DFT results

Cs₂Na₃LiBiAs (space group Pm) | PBEsol+D3 | energy of formation -0.49 eV per atom
YScO₃ (space group P6₃/mmc) | HSE06 hybrid DFT (remark: doubtful: it includes the strain energy of another functional's geometry) | energy of formation -3.76 eV per atom